Simulation summary

a shorted capacitor of polar (Pca21) Hf0.5Zr0.5O2 (001) between W(110) electrodes, 8 cation planes thick, ordered alloy, bcc W strained to fit the film, abrupt single-domain model, polarization counted from cubic fluorite, with Ti in place of the metal of the electrode's first plane at its top interface, at the bottom electrode by RPBE on r²SCAN+rVV10 geometries (remark: the same calculation in r2SCAN+rVV10 missed its lab check; a band edge is near the Fermi level in r2SCAN+rVV10, so carriers may spill into the film; electrons in the film probably pin an interface's barrier; includes any change in the interface's bonding) -> change in the electron barrier on polarization switching (pointing away from the electrode minus toward it) -0.64 eV
a shorted capacitor of polar (Pca21) Hf0.5Zr0.5O2 (001) between N-ended TiN(111) electrodes, 8 cation planes thick, ordered alloy, rock-salt TiN strained to fit the film, abrupt single-domain model, polarization counted from cubic fluorite, with 1 O added for each outermost cation at its top interface, at the top electrode by RPBE on r²SCAN+rVV10 geometries (remark: the same calculation in r2SCAN+rVV10 missed its lab check; an electrode reconstructed; sensitive to spin; includes any change in the interface's bonding) -> change in the electron barrier on polarization switching (pointing away from the electrode minus toward it) 1.39 eV
metal-ferroelectric-metal stack of (001)-oriented P4mm PbTiO3 and Rh(001) electrodes at zero bias, 16 cation planes thick, ending in TiO2 below and PbO above, fcc Rh strained to fit the film, abrupt single-domain model, at the top electrode by TASK on r²SCAN+rVV10 geometries (remark: the same calculation in r2SCAN+rVV10 missed its lab check; carriers spilled into the film in r2SCAN+rVV10, so barriers and fields reflect a pinned band edge, not the interface; includes any change in the interface's bonding) -> change in the electron barrier on polarization switching (pointing away from the electrode minus toward it) 0.08 eV
FE PbZr0.5Ti0.5O3 (tetragonal, P4mm, (001) orientation) between the O-terminated (101) faces of two RuO2 electrodes shorted together, 11 cation planes thick, ending in (Zr,Ti)O2, ordered alloy, rutile RuO2 strained to fit the film, abrupt single-domain model by PBEsol on r²SCAN+rVV10 geometries (remark: the same calculation in r2SCAN+rVV10 missed its lab check; the electrode is strained by up to 5.5%; an electrode reconstructed; sensitive to spin; includes any change in the interface's bonding) -> change in the electron barrier on polarization switching (pointing away from the electrode minus toward it) 1.04 eV
wurtzite Al0.67Sc0.33N(0001) thin film sandwiched between VN(001) electrodes under short-circuit conditions, 8-cation-layer film, minority cations ordered in zigzag chains, NaCl-type VN electrodes strained to the film's lattice, monodomain, sharp interfaces by r²SCAN+rVV10 (remark: this method missed its lab check; sensitive to spin; includes any change in the interface's bonding) -> change in the electron barrier on polarization switching (pointing away from the electrode minus toward it) 0.81 eV, effective screening length 0.037 Å
a shorted capacitor of wurtzite Al0.67Sc0.33N (0001) on Mo(110) and under Ru(0001), 8 cation planes thick, ordered alloy with zigzag chains of the rarer cation, bcc Mo and hcp Ru strained to fit the film, abrupt single-domain model, at the bottom electrode by r²SCAN+rVV10 (remark: this method missed its lab check; includes any change in the interface's bonding) -> change in the electron barrier on polarization switching (pointing away from the electrode minus toward it) -0.29 eV, effective screening length -0.012 Å
short-circuited TiN(111)/ZrO2(001)/TiN(111) capacitor with a polar Pca2_1 film and Ti-terminated electrodes, 8 cation planes thick, rock-salt TiN strained to fit the film, abrupt single-domain model, polarization counted from cubic fluorite, with 1/2 O removed and 1/2 F added for each outermost cation at its top interface, at the bottom electrode by r²SCAN+rVV10 (remark: this method missed its lab check; a band edge is near the Fermi level in r2SCAN+rVV10, so carriers may spill into the film; electrons in the film probably pin an interface's barrier; includes any change in the interface's bonding) -> change in the electron barrier on polarization switching (pointing away from the electrode minus toward it) 0.63 eV
metal–ferroelectric–metal stack (P4mm PbZr0.5Ti0.5O3 (001) film, IrAl (001) electrodes with Ir termination, short-circuited), 16 cation planes thick, ending in (Zr,Ti)O2 below and PbO above, ordered alloy, CsCl-type IrAl strained to fit the film, abrupt single-domain model, at the top electrode by TASK on r²SCAN+rVV10 geometries (remark: the same calculation in r2SCAN+rVV10 missed its lab check; the electrode is strained by up to 5.7%; sensitive to the k-mesh; carriers spilled into the film in r2SCAN+rVV10, so barriers and fields reflect a pinned band edge, not the interface; includes any change in the interface's bonding) -> change in the electron barrier on polarization switching (pointing away from the electrode minus toward it) 0.07 eV